Calculated properties

optB88-vdW//rev-vdW-DF2 gives the reaction Al(C2H5)3* → Al(C2H5)2* + C2H5* on Al-terminated Al3Ti(110) precovered with 5.0 C2H5 per nm² (1.4 nm² cell) (remark: the same calculation in rev-vdW-DF2 missed its lab check on clean surfaces' barriers; it may split as it lands; the layer rearranges into a higher form than its reference, and a lower one may exist; further bonds break past the saddle) an activation energy (E_a) relative to the adsorbed reactant state of 1.49 eV. harmonic transition-state theory on optB88-vdW//rev-vdW-DF2 predicts that the dissociation of CHCHCHC* into CCHCHC* and H* on Si-terminated hexagonal MoSi2(10-11) (remark: the same calculation in rev-vdW-DF2 missed its lab check on barriers; the surface itself rearranges; a much lower path may exist) has a log10(k_f/s⁻¹) at 200 °C of 4.4, a log10(k_f/s⁻¹) at 300 °C of 6.0, a log10(k_f/s⁻¹) at 400 °C of 7.2 and a log10 of the backward rate constant in site⁻¹ s⁻¹ at 300 °C and unit coverages of 5.4. HSE06-D3(BJ)//r²SCAN+rVV10 gives the etch step *Ga + *NH2 + HF(g) + H2O(g) → *Ga-F + H2O(g) + NH3(g) (HF turning NH2 into NH3, with H2O as the proton's relay) on GaN(0001) with a mixed termination of 75% Ga–NH2 and 25% Ga–NH3 (1.05 nm² cell) (remark: not checked against measurements; includes a rearrangement after desorption; the polar slab has an unscreened field) an energy required to desorb both product molecules into the gas phase of -1.12 eV. LAK on r²SCAN geometries gives a Ga atom (bonded to 4 O; 3.93 Å from the defect) at an O vacancy (charge +2; the missing O was bonded to 2 Ga and 1 Zn; nearest metals Ga at 1.9 Å, Zn at 2.1 Å, Ga at 2.6 Å, Ga at 3.4 Å and Ga at 3.4 Å) in amorphous In-Ga-Zn oxide (In:Ga:Zn = 1:4:1) (remark: such values missed their lab check; a learned potential made the glass; includes a lasting rearrangement of the glass) a ⁷¹Ga quadrupole coupling constant (C_Q) of 17.8 MHz. TASK predicts that an O vacancy near the interface of HfO2/SiO2 on the (001) surface of Si (2.3 Å into the amorphous SiO2 from interface 3, the second interface of SiO2 with HfO2, at a site bonded to 2 Si) (remark: one site in one model; a metastable level in HSE06; includes a wider rearrangement of the stack; not converged with the cell's size; the same calculation in HSE06 missed its lab check) has a +2/+1 CTL with respect to the VBM of Si of 0.22 eV. ωB97X-D3(BJ) gives gaseous In(OH)(Me-amd)2⁺ (doublet, cation of: bis(N,N'-dimethylacetamidinato)(hydroxo)indium) a lowest Hirshfeld spin population on one N,N'-dimethylacetamidinato ligand of 0.00 and a highest Hirshfeld spin population on one N,N'-dimethylacetamidinato ligand of 0.98. HSE06 (partly with r²SCAN force constants) + T-matrix gives an Ir-on-Si substitution in zincblende Ge0.5Si0.5 (F-43m, cubic) (ordered model, charge +1) (remark: not checked against measurements; from a small supercell, whose images affect the defect strongly; the real, disordered material conducts heat much less well) a lowest resonant phonon-scattering frequency, sharp or broad, from the scattering phase shifts of 2.0 THz. rev-vdW-DF2//r²SCAN+rVV10 predicts that the reaction O-SiH3* + Me2NNH2 → O-SiH2(NHNMe2)* + H2 (co-reactant's ligand exchange; following O-H* + SiH3(NiPr2) → O-SiH3* + HNiPr2; the grafted Si is bonded to one O of the surface) on α-cristobalite SiO2(101) with 4.9 single silanols per nm² (1.63 nm² cell) (remark: not checked against measurements) has a ΔE_ads of the pre-reaction complex (negative when bound) of -0.91 eV, an E(separated products) − E(separated reactants) of -0.82 eV, a reaction energy ΔE at the best site sampled, with reactants and products at infinite separation of -1.18 eV, an E(adsorbed products before desorption) − E(separated reactants) of -0.93 eV and an energy required to desorb the gaseous product of 0.11 eV. DD-r²SCAN gives a Se-on-O substitution in baddeleyite (zirconium dioxide) (on the O site with 4 Zr neighbours at a mean 2.21 Å, net spin 0 μB at charge +6 and 1 μB at charge +5, in a metastable form at charge +6) (remark: it has rearranged away from the named sites; one charge is never the lowest (negative U); an unsure charge correction; the carrier changes its orbital on the way; one vibration describes it poorly; the host also self-traps holes; such barriers missed their lab check, and real ones can be far lower) a hole capture barrier E_b (classical, CCD, initial charge state q = +5) of 0.25 eV and a Marcus hole-capture barrier, q = +5 of 0.19 eV. r²SCAN on HSE06 geometries gives a defect pair of a Mg-on-Si substitution and an O-on-C substitution in 4H-silicon carbide (4H polytype, charge -1, spin 1/2, on the hexagonal site of C and the quasi-cubic site of Si, about Cs symmetry, nucleus: Si with 4 C at 1.88 to 1.90 Å, 2.72 Å from the atom with the most spin, mean of 2 alike) a Voronoi atomic spin population ρ of 0.054 electrons. rev-vdW-DF2 gives an ordered monolayer of the carboxylic acid C12H24O2 (R-COOH → RCOO* + ½ H2, R = undecyl) on clean Ag(111) single-crystal surface (5.56 molecules per nm², 2 per cell) (remark: this kind of calculation missed its lab check) a SAM thickness (uncoated surface's top atom to molecules' top atom, H atoms excluded) of 15.5 Å. r2SCAN meta-GGA predicts that a Zn atom (bonded to 4 O; 2.68 Å from the defect) at interstitial H (charge +1; as a hydroxyl; nearest metals Ga at 2.4 Å, Zn at 2.7 Å, In at 2.7 Å, Ga at 2.8 Å and In at 3.2 Å) in amorphous 3:2:1 indium-gallium-zinc oxide (remark: not checked against measurements; a learned potential made the glass; without the cell's charged background, about 0.2 eV higher per unit of positive charge; with the core hole its sign may differ) has an initial-state ΔBE(Zn 1s) vs. the Zn mean in the defect-free film of 0.29 eV and an initial-state Zn 1s core-level binding energy shift relative to the same atom in the defect-free structure of 0.14 eV. transition-state theory on RPBE//r²SCAN+rVV10 gives the etch step (*Si)(*SiH)2Si• + SF4(g) → (*Si)(*SiH)2SiF + SF3(g) (the dangling bond taking F from SF4) on (110) surface of silicon with every outermost atom terminated by a single hydrogen atom (1.25 nm² cell) (remark: r2SCAN+rVV10 missed its lab check on barriers; semilocal DFT tends to lower or remove radicals' barriers) a log10 of the forward rate per vacant site (s⁻¹) from the gas at a reactant partial pressure of 1 Torr and 25 °C of -8.2, a log10 of the forward rate per vacant site (s⁻¹) from the gas at a reactant partial pressure of 1 Torr and 250 °C of -3.9 and a log10 of the forward rate per vacant site (s⁻¹) from the gas at a reactant partial pressure of 1 Torr and 600 °C of -1.4. PBEsol on r²SCAN geometries gives Os diffusion via vacancies in ditantalum nitride (Ta2N) (P-31m, trigonal) (on Ta's site, paired with a vacancy of Ta) (remark: not checked against measurements) a solute–vacancy binding energy (positive = attractive) of 0.59 eV. binary-encounter-Bethe (BEB) theory on G0W0 levels//ωB97X-D3(BJ) predicts that gaseous SiMe3(NHtBu) (name: (tert-butylamino)trimethylsilane) (remark: not checked against measurements) has a peak position of the electron-impact ionization cross section of 71 eV. DFT (PBEsol) gives m-phase HfO2 (P21/c) containing scandium at 6.25% and phosphorus at 6.25% of all cations (stress-free, one quasi-random Hf28Sc2P2O64 cell) (remark: not checked against measurements) a calculated energy gap (counting any defect levels) of 3.85 eV. dielectric-dependent range-separated hybrid r²SCAN gives manganese ad-atom on a single freestanding sheet of 2H-phase WSe2 (remark: such values missed their lab check) an E(+1/0) - E_VBM of 1.69 eV, an E_CBM - E(+1/0) of 0.88 eV and a vacuum-referenced (+1/0) charge transition level of -4.07 eV. binary-encounter-Bethe (BEB) theory on G0W0 levels//ωB97X-D3(BJ) predicts that gaseous MoH2F4 (name: tetrafluorodihydridomolybdenum) (remark: not checked against measurements) has a σ_max (total electron-impact ionization) of 9.87 Å² and a peak position of the electron-impact ionization cross section of 108 eV. harmonic transition-state theory on r²SCAN+rVV10//rev-vdW-DF2 predicts that the splitting of surface-bound IrF6 into surface-bound IrF5 and F on the Al/Ir-terminated (110) face of IrAl already carrying 3.9 C2H5 adsorbates per square nanometer (1.02 nm² cell) (remark: the same calculation in rev-vdW-DF2 missed its lab check on clean surfaces' barriers; may be too fast, as any rise to the separated fragments isn't counted) has a log10(k_f/s⁻¹) at 200 °C of 12.5, a log10(k_f/s⁻¹) at 300 °C of 12.5, a log10(k_f/s⁻¹) at 400 °C of 12.5 and a log10 of the probability of reaction per impinging gas molecule at 300 °C, provided the layer does not block it of 0.0. LDA + Kubo-Greenwood on PBEsol geometries predicts that randomly placed Ar atoms on Si sites in TiSi2 (Fddd) (2.9 per 100 lattice sites, or 4% of the Si sites, atoms at rest, averaged over directions) has a residual electrical resistivity of 79.8 μΩ·cm and a residual resistivity per unit defect concentration of 28 μΩ cm per % of sites. HSE06 on r²SCAN geometries predicts that an O atom (bonded to 2 In, 1 Ga and 1 Zn; 3.62 Å from the defect) at interstitial H (charge -1; as a hydroxyl; nearest metals Ga at 2.4 Å, Zn at 2.6 Å, In at 2.8 Å, Ga at 3.0 Å and Ga at 3.1 Å) in amorphous In-Ga-Zn oxide (In:Ga:Zn = 2:3:1) (remark: such values missed their lab check; a learned potential made the glass; metals trap two of the electrons, and in HSE06 such forms are almost never as stable as charge +1; includes a lasting rearrangement of the glass) has a ¹⁷O C_Q of 3.67 MHz. HISS gives H at an interstitial site in rutile titanium dioxide (net spin 0 μB at charge +1 and 1 μB at charge 0) (remark: depends on the cell's size; this method missed its lab check) an E(+1/0) - E_VBM of 3.41 eV and an E_CBM - E(+1/0) of 0.75 eV. HSE06 on HSE06+D3(BJ) geometries gives an O atom (bonded to 2 Hf at 1.92 to 1.96 Å with an angle of 137°; 4.7 Å from the defect's centre; 6.5 Å into the amorphous HfO2 from the other interface) at an O vacancy (charge 0; 5.1 Å into the amorphous HfO2 from the interface) in a stack of 1L MoS2 covered by amorphous HfO2 (remark: one small model of the interface) an IAO atomic charge of oxygen in the electronic ground state of -0.72 e. r²SCAN on HSE06 geometries gives Cl on O's site next to Zn on Al's site in α-Al2O3 (R-3c) (charge +1, spin 1/2, about C1 symmetry, nucleus: O with 4 Al at 1.88 to 2.05 Å, 2.39 Å from the atom with the most spin) (remark: in a test radical the isotropic part was over 25% off the all-electron value) a ¹⁷O A_iso of -35.6 MHz and a ¹⁷O dipolar hyperfine coupling T (A∥ = a_iso + 2T) of -33.7 MHz. rev-vdW-DF2 gives Al(dmap)Cl2(ads) → AlCl2(ads) + dmap(ads) on Al-terminated Ni2Al3(10-11) (dmap: 1-dimethylamino-2-propoxide) (remark: DFT didn't follow the whole path) a TS Al···N distance (bond cleavage) of 3.63 Å, an abs(ν_imag) at the TS, rigid slab of 40 1/cm, a net QTAIM charge on the adsorbate in the transition state of -1.81 e and a zero-point energy contribution to the forward activation barrier of -0.07 eV. DFT (PBEsol) predicts that an open step edge running parallel to [11-2] on N-terminated (111) terraces of titanium nitride (TiN) (Fm-3m, cubic) (unreconstructed, one layer high, from the vicinal (243) surface with terraces 8.9 Å wide, second lowest-energy edge termination in PBEsol at midway chemical potentials, whose least coordinated atom is N with 2 neighbours, stoichiometric) (remark: may include a rearrangement that the flat terrace's cell can't make) has a drop in ledge energy per repeat length on geometry optimization of -788 meV. r²SCAN on HSE06 geometries predicts that a defect pair of a Sn-on-Ga substitution and a Zn-on-Ga antisite defect in IGZO (InGaZnO4) (P2/m, monoclinic) (Ga and Zn ordered in rows, charge +1, spin 1/2, about C1 symmetry, nucleus: Sn with 5 O at 1.97 to 2.06 Å, part of the defect, 4.03 Å from the atom with the most spin) (remark: the isotropic part lacks core polarization) has an isotropic component of the tin-119 hyperfine tensor of 24.5 MHz and an anisotropic ¹¹⁹Sn hyperfine coupling constant b (A∥ = a + 2b) of -0.29 MHz. HISS + transition-state theory with a kT/h prefactor gives an N vacancy in the interfacial region of pseudomorphic Al0.25Ga0.75N on GaN(0001) (3.5 Å into the Al0.25Ga0.75N from interface 1, the Ga face, (0001), of GaN against Al0.25Ga0.75N, total charge +1, reaction: the N vacancy + H2 → 2 H on its cations) (remark: one path at one site in one model; the H2 is bound to the site; not checked against measurements) a log10(k_reverse [s⁻¹]) at 125 °C, incl. ZPE of -12.5 and a log10(k_reverse [s⁻¹]) at 400 °C, incl. ZPE of -1.9. r²SCAN+rVV10 predicts that antipolar orthorhombic (Pbca) Hf0.5Zr0.5O2 doped with 3.12 cat.% Ba, charge-compensated by oxygen vacancies on 1.56% of the O sites (clamped to the polar phase's (111) plane at -3% biaxial strain, in its own lowest orientation, one quasi-random Zr16Hf15BaO63 cell) has an effective number of nearest neighbors of Ba of 7.2, an average first-shell bond length of Ba of 2.612 Å, an effective number of nearest neighbors of Hf of 6.7, an average first-shell bond length of Hf of 2.108 Å, an effective number of nearest neighbors of Zr of 6.7 and an average first-shell bond length of Zr of 2.128 Å. DD-r²SCAN predicts that Cr on B's site in cubic BAs (F-43m) (net spin 3 μB at charge 0 and 4 μB at charge -1) has an E(0/−1) - E_VBM of 1.20 eV and an E_CBM - E(0/−1) of 0.69 eV. PBE0-D3(BJ)//ωB97X-D3(BJ) gives the gas-phase protolysis Al(CH3CH(CH3)O)(CH3)(NH2) + NH3 → Al(CH3CH(CH3)O)(NH2)2 + CH4 a heat of reaction ΔH at 298 K of -79.0 kJ mol⁻¹. PBEsol on r²SCAN geometries predicts that Ni diffusion via vacancies in molybdenum phosphide (MoP) (P-6m2, hexagonal) (on P's site, paired with a vacancy of P) (remark: not checked against measurements; an upper bound; activation energies built on it missed their lab check) has a migration barrier within the (001) plane of 1.82 eV, an upper bound on the 3D migration barrier of 3.72 eV and an energy of the highest solute–vacancy exchange transition state above the lowest-energy solute–vacancy pair of 0.89 eV.